TASK on r2SCAN+rVV10 geometries predicts that a shorted capacitor of tetragonal (P42/nmc) Hf0.5Zr0.5O2 (100) between RuAl(110) electrodes (8 cation planes thick, ordered alloy, clamped to the polar phase's lattice, pseudocubic indices, fourfold axis in the plane along the polar phase's long axis, CsCl-type RuAl strained to fit the film, abrupt single-domain model) (remark: the same calculation in HSE06 missed its lab check) has a two-interface average electron barrier Φe of 1.58 eV and a (Φp,top + Φp,bottom)/2 of 3.99 eV.

optB86b-vdW gives a bilayer of ZrSSe (S-Zr-Se from the bottom) on PtSe2 in AbC BcA stacking (sites lettered from the bottom, anions in capitals, strained to a common lattice) (remark: not checked against measurements; sensitive to the choice of valence shells) an E − E(AbC AbC) of 24.81 meV per unit cell and a vertical separation between the closest atomic planes of neighboring layers of 3.032 Å.